Q: What does LAK on r²SCAN geometries give for an In atom (bonded to 5 O; 3.55 Å from the defect) at interstitial H (charge -1; as H on metal; nearest metals In at 1.8 Å, In at 1.8 Å, In at 3.2 Å, In at 3.5 Å and In at 3.6 Å) in amorphous In-Zn oxide (In:Zn = 2:1) (remark: such values missed their lab check, which had only other elements; a learned potential made the glass; usually not the lowest form at this charge; includes a lasting rearrangement of the glass)?
A: The quadrupole coupling C_Q of ¹¹⁵In is 104 MHz.

Task: estimate the HSE06 on r²SCAN geometries result for an In atom (bonded to 6 O; 2.87 Å from the defect) at interstitial H (charge -1; as a hydroxyl; nearest metals Ga at 2.3 Å, Ga at 2.6 Å, Zn at 2.6 Å, Ga at 2.7 Å and In at 2.9 Å) in amorphous In-Ga-Zn-O (In:Ga:Zn = 3:2:1) (remark: such values missed their lab check, which had only other elements; a learned potential made the glass; it may ionize in a larger cell; metals trap two of the electrons, and in HSE06 such forms are almost never as stable as charge +1).
Answer: quadrupole coupling C_Q of ¹¹⁵In 162 MHz

Q: What does r²SCAN give for an In atom (bonded to 6 O at 2.17 to 2.45 Å) in amorphous In-Ga-O with In:Ga = 2:1 (defect-free quenched configuration #7) (remark: such values missed their lab check, which had only other elements; a learned potential made the glass; the sign means little, as η is near 1)?
A: The quadrupole coupling C_Q of ¹¹⁵In is 196 MHz and the field-gradient asymmetry η is 0.92.

Task: estimate the r²SCAN result for an In atom (bonded to 5 O; 2.51 Å from the defect) at an O vacancy holding two H (charge 0; as two H on metals; the missing O was bonded to 1 In, 1 Ga and 2 Zn; nearest metals Ga at 1.6 Å, Zn at 1.9 Å, In at 2.5 Å, Zn at 2.7 Å and Zn at 3.4 Å) in amorphous In-Ga-Zn-O (In:Ga:Zn = 4:2:3) (remark: such values missed their lab check, which had only other elements; a learned potential made the glass).
Answer: quadrupole coupling C_Q of ¹¹⁵In -161 MHz and field-gradient asymmetry η 0.67

Q: What does HSE06 on r²SCAN geometries give for an In atom (bonded to 5 O and 1 H; to 5 O without the defect; 2.04 Å from the defect) at interstitial H (charge -1; as H on metal; nearest metals In at 1.9 Å, In at 2.0 Å, Zn at 2.8 Å, In at 2.9 Å and Zn at 3.1 Å) in amorphous In-Zn-O with In:Zn = 1:2 (remark: such values missed their lab check, which had only other elements; a learned potential made the glass; usually not the lowest form at this charge)?
A: The quadrupole coupling C_Q of ¹¹⁵In is 170 MHz.

Q: What does r²SCAN give for an In atom (bonded to 5 O at 2.04 to 2.22 Å) in amorphous In-Ga-Zn-O (In:Ga:Zn = 4:1:1) (defect-free quenched configuration #5) (remark: such values missed their lab check, which had only other elements; a learned potential made the glass)?
A: The quadrupole coupling C_Q of ¹¹⁵In is 245 MHz and the field-gradient asymmetry η is 0.81.

Q: What does r²SCAN give for an In atom (bonded to 5 O at 2.04 to 2.18 Å) in amorphous In-Zn-O with In:Zn = 5:1 (defect-free quenched configuration #3) (remark: such values missed their lab check, which had only other elements; a learned potential made the glass)?
A: The quadrupole coupling C_Q of ¹¹⁵In is 111 MHz and the field-gradient asymmetry η is 0.72.

Q: What does HSE06 on r²SCAN geometries give for an In atom (with a share of the trapped electrons; neighbours O at 2.13, 2.13, 2.28 and 2.31 Å; nearest metal In at 2.91 Å; 1.91 Å from the defect) at an O vacancy with one H 3.4 Å away (charge -1; as H on metal; the missing O was bonded to 2 In, 1 Ga and 1 Zn; the metals nearest to the vacant site are In at 1.9 Å, In at 1.9 Å, In at 2.5 Å, Zn at 2.5 Å and Ga at 3.3 Å) in amorphous In-Ga-Zn oxide (In:Ga:Zn = 3:1:1) (remark: such values missed their lab check, which had only other elements; a learned potential made the glass; metals trap two of the electrons, and in HSE06 such forms are almost never as stable as charge +1)?
A: The quadrupole coupling C_Q of ¹¹⁵In is -337 MHz and the field-gradient asymmetry η is 0.54.

Q: What does LAK on r²SCAN geometries give for an In atom (bonded to 6 O; 2.91 Å from the defect) at interstitial H (charge -1; as a hydroxyl; nearest metals Ga at 2.3 Å, In at 2.7 Å, In at 2.8 Å, In at 2.9 Å and In at 3.1 Å) in amorphous In-Ga oxide (In:Ga = 3:1) (remark: such values missed their lab check, which had only other elements; a learned potential made the glass; metals trap two of the electrons, and in HSE06 such forms are almost never as stable as charge +1; includes a lasting rearrangement of the glass)?
A: The quadrupole coupling C_Q of ¹¹⁵In is 173 MHz.

Q: What does HSE06 on r²SCAN geometries give for an In atom (bonded to 6 O at 2.11 to 2.26 Å) in amorphous In-Ga-Zn-O (In:Ga:Zn = 10:1:1) (defect-free quenched configuration #5) (remark: such values missed their lab check, which had only other elements; a learned potential made the glass)?
A: The quadrupole coupling C_Q of ¹¹⁵In is -162 MHz.

Task: estimate the HSE06 on r²SCAN geometries result for an In atom (bonded to 6 O; 3.94 Å from the defect) at an O vacancy holding two H (charge +2; as one H on metal and a hydroxyl; the missing O was bonded to 1 Ga and 3 Zn; nearest metals Zn at 1.9 Å, Zn at 2.0 Å, Zn at 2.3 Å, Ga at 3.1 Å and Zn at 3.4 Å) in amorphous In-Ga-Zn-O (In:Ga:Zn = 2:1:3) (remark: such values missed their lab check, which had only other elements; a learned potential made the glass).
Answer: quadrupole coupling C_Q of ¹¹⁵In 152 MHz

Q: What does LAK on r²SCAN geometries give for an In atom (with a share of the trapped electrons; neighbours O at 2.16, 2.22 and 2.25 Å; H at 2.29 Å; nearest metal Zn at 2.95 Å; 1.82 Å from the defect) at an O vacancy holding one H (charge -1; as H on metal; the missing O was bonded to 3 In and 1 Zn; nearest metals In at 1.8 Å, In at 2.2 Å, Zn at 2.2 Å, In at 2.3 Å and Zn at 3.7 Å) in amorphous In-Ga-Zn-O (In:Ga:Zn = 2:1:2) (remark: such values missed their lab check, which had only other elements; a learned potential made the glass; it may ionize in a larger cell; metals trap two of the electrons, and in HSE06 such forms are almost never as stable as charge +1)?
A: The quadrupole coupling C_Q of ¹¹⁵In is -248 MHz and the field-gradient asymmetry η is 0.17.

Task: estimate the LAK on r²SCAN geometries result for an In atom (bonded to 5 O; 3.80 Å from the defect) at interstitial H (charge -1; as H on metal; nearest metals In at 2.1 Å, In at 2.2 Å, In at 2.4 Å, In at 2.5 Å and In at 3.2 Å) in amorphous In2O3 (remark: such values missed their lab check, which had only other elements; a learned potential made the glass; usually not the lowest form at this charge; includes a lasting rearrangement of the glass).
Answer: quadrupole coupling C_Q of ¹¹⁵In -130 MHz

Task: estimate the HSE06 on r²SCAN geometries result for an In atom (bonded to 6 O at 2.11 to 2.46 Å) in amorphous In-Ga-O with In:Ga = 1:5 (defect-free quenched configuration #6) (remark: such values missed their lab check, which had only other elements; a learned potential made the glass).
Answer: quadrupole coupling C_Q of ¹¹⁵In 190 MHz

Task: estimate the r²SCAN result for an In atom (bonded to 6 O at 2.08 to 2.32 Å) in amorphous In-Zn-O with In:Zn = 1:1 (defect-free quenched configuration #5) (remark: such values missed their lab check, which had only other elements; a learned potential made the glass).
Answer: quadrupole coupling C_Q of ¹¹⁵In -182 MHz and field-gradient asymmetry η 0.83

Task: estimate the r²SCAN result for an In atom (bonded to 5 O; to 6 O without the defect; 4.00 Å from the defect) at an O vacancy (charge +2; the missing O was bonded to 2 In and 2 Ga; nearest metals Ga at 2.0 Å, Ga at 2.1 Å, In at 2.4 Å, In at 2.5 Å and Ga at 3.2 Å) in amorphous In-Ga-O with In:Ga = 1:1 (remark: such values missed their lab check, which had only other elements; a learned potential made the glass).
Answer: quadrupole coupling C_Q of ¹¹⁵In -295 MHz and field-gradient asymmetry η 0.54

Q: What does HSE06 on r²SCAN geometries give for an In atom (bonded to 6 O at 2.06 to 2.43 Å) in amorphous In-Ga-O with In:Ga = 1:2 (defect-free quenched configuration #4) (remark: such values missed their lab check, which had only other elements; a learned potential made the glass)?
A: The quadrupole coupling C_Q of ¹¹⁵In is 329 MHz.

Q: What does HSE06 on r²SCAN geometries give for an In atom (bonded to 6 O and 1 H; to 6 O without the defect; 2.08 Å from the defect) at interstitial H (charge -1; as H on metal; nearest metals In at 1.9 Å, In at 2.1 Å, Zn at 2.7 Å, Zn at 2.9 Å and In at 3.1 Å) in amorphous In-Ga-Zn oxide (In:Ga:Zn = 5:1:6) (remark: such values missed their lab check, which had only other elements; a learned potential made the glass; usually not the lowest form at this charge)?
A: The quadrupole coupling C_Q of ¹¹⁵In is 281 MHz.

Q: What does LAK on r²SCAN geometries give for an In atom (bonded to 5 O; to 6 O without the defect; 2.65 Å from the defect) at interstitial H (charge +1; as a hydroxyl; nearest metals Ga at 2.3 Å, In at 2.7 Å, In at 2.7 Å, In at 2.9 Å and In at 2.9 Å) in amorphous In-Ga-Zn-O (In:Ga:Zn = 3:1:2) (remark: such values missed their lab check, which had only other elements; a learned potential made the glass; includes a lasting rearrangement of the glass)?
A: The quadrupole coupling C_Q of ¹¹⁵In is 287 MHz.

Q: What does r²SCAN give for an In atom (neighbours O at 2.05, 2.08, 2.16, 2.22 and 2.22 Å; nearest metal Zn at 2.97 Å; 2.37 Å from the defect) at an O vacancy (charge +2; the missing O was bonded to 1 In and 3 Zn; nearest metals Zn at 2.2 Å, Zn at 2.2 Å, Zn at 2.3 Å, In at 2.4 Å and Zn at 3.0 Å) in amorphous In-Ga-Zn-O (In:Ga:Zn = 1:3:6) (remark: such values missed their lab check, which had only other elements; a learned potential made the glass; includes a lasting rearrangement of the glass)?
A: The quadrupole coupling C_Q of ¹¹⁵In is -272 MHz and the field-gradient asymmetry η is 0.49.

Q: What does HSE06 on r²SCAN geometries give for an In atom (bonded to 6 O at 2.08 to 2.37 Å) in amorphous In-Ga-Zn-O (In:Ga:Zn = 2:3:1) (defect-free quenched configuration #6) (remark: such values missed their lab check, which had only other elements; a learned potential made the glass)?
A: The quadrupole coupling C_Q of ¹¹⁵In is -187 MHz.

Q: What does LAK on r²SCAN geometries give for an In atom (bonded to 6 O; 3.78 Å from the defect) at interstitial H (charge -1; as H on metal; nearest metals Zn at 1.7 Å, Ga at 1.9 Å, Zn at 2.4 Å, Ga at 2.5 Å and In at 3.4 Å) in amorphous In-Ga-Zn oxide (In:Ga:Zn = 1:2:1) (remark: such values missed their lab check, which had only other elements; a learned potential made the glass; usually not the lowest form at this charge; the sign means little, as η is near 1)?
A: The quadrupole coupling C_Q of ¹¹⁵In is 190 MHz.

Task: estimate the HSE06 on r²SCAN geometries result for an In atom (with a share of the trapped electrons; neighbours O at 2.15, 2.17, 2.26 and 2.60 Å; nearest metal Zn at 2.61 Å; 3.01 Å from the defect) at interstitial H (charge -1; as a hydroxyl; nearest metals Zn at 2.4 Å, Zn at 2.5 Å, In at 2.7 Å, In at 3.0 Å and Zn at 3.1 Å) in amorphous In-Ga-Zn-O (In:Ga:Zn = 5:1:3) (remark: such values missed their lab check, which had only other elements; a learned potential made the glass; it may ionize in a larger cell; metals trap two of the electrons, and in HSE06 such forms are almost never as stable as charge +1).
Answer: quadrupole coupling C_Q of ¹¹⁵In -306 MHz and field-gradient asymmetry η 0.37

Task: estimate the HSE06 on r²SCAN geometries result for an In atom (bonded to 6 O at 2.07 to 2.27 Å) in amorphous In-Ga-Zn-O (In:Ga:Zn = 1:1:2) (defect-free quenched configuration #8) (remark: such values missed their lab check, which had only other elements; a learned potential made the glass).
Answer: quadrupole coupling C_Q of ¹¹⁵In -165 MHz